DFT results

| Formula | System | Functional | Remark | Binding energy Eb of the molybdenum 3d5/2 level with respect to the Fermi energy after calibration to one experimental line [eV] | EB(Mo 3d5/2) − EB(substrate Mo 3d5/2) [eV] |
|---|---|---|---|---|---|
| Mo(110) with one threefold-site O atom per two top-layer Mo atoms (2×1 periodicity) | surface Mo atom (bonded to H, O and 10 Mo; 1.1 Å below the adsorbate-free surface's top heavy atom) beside reacted GeH4 (split into GeH3 (on Mo) and H (on Mo)), coverage 0.89 × 10¹⁴ cm⁻² | RPBE ΔSCF on r²SCAN+rVV10 geometries | its lab check passed, but had no case like this; other products may be lower | 228.06 | 0.16 |